DFT results

1. Sc3RhGa2 (space group P4/mmm): r2SCAN electrons per atom (filled shells, Ga 4p) 2.4, band centre from the Fermi level (filled shells, Ga 4p) -2.60 eV